r²SCAN run on Na₄Ag₄Se₂TeS (I4mm) (remark: doubtful: it includes the strain energy of another functional's geometry) finished: heat of formation = -0.69 eV per atom
MACE-MPA-0 (machine-learned potential) run on Pb₆SeTe₅ (P3̄m1) finished: heat of formation = -0.45 eV per atom
GGA-PBEsol run on NiCu (P4/nmm) finished: heat of formation = 0.01 eV per atom
GGA-PBEsol run on Si₃SnC₂ (P321) finished: heat of formation = 0.28 eV per atom
PBE+D3(BJ) run on BiSb₃Te₆ (Cm), isolated sheet, thickness 1 layer finished: heat of formation = 0.11 eV per atom
r2SCAN+D3(BJ)-ATM run on Ti₂CN (R3̄m) finished: heat of formation = -1.57 eV per atom
MACE-MPA-0 (machine-learned potential) run on RbHg2 (Imma) finished: heat of formation = -0.27 eV per atom
RPBE run on rock salt ZrN (Fm3̄m) finished: heat of formation = -1.78 eV per atom [observed: formation enthalpy -365.5 kJ/mol (B1)]
revTPSS run on Mg₃CdO₄ (Pm3̄m) finished: heat of formation = -2.23 eV per atom
PBE+D3(BJ) run on Ag2P2Te3S3 (Cm) (remark: doubtful: it includes the strain energy of another functional's geometry) finished: heat of formation = 0.03 eV per atom
GGA-PBEsol run on MgLuYAl (F4̄3m) finished: heat of formation = -0.27 eV per atom
GGA-PBE run on In₂GaSe₃, isolated sheet (remark: doubtful: it includes the strain energy of another functional's geometry) finished: heat of formation = -0.53 eV per atom